| Formula | System | Theory | Remark | Result |
|---|---|---|---|---|
| an O dangling bond (backed by one Si) near the interface of SiO2 on Si0.75Ge0.25(110) strained to Si | 5.7 Å into the amorphous SiO2 from interface 1, total charge 0, reaction: O-H + H′2 → O-H′ + HH′ | r2SCAN | one path at one site in one model; the same calculation in HSE06 missed its lab check | forward barrier 2.73 eV; reverse barrier 2.73 eV; reaction energy (final less initial state) 0.00 eV |
| the reaction Si3H8* → SiH3SiH2SiH2* + H* on Si-terminated tetragonal MoSi2(112) precovered with 1.8 C6H6 per nm² | 1.65 nm² cell | RPBE//rev-vdW-DF2 | the reactant is unbound in this method, so this means little | activation barrier from the adsorbed reactant 0.69 eV |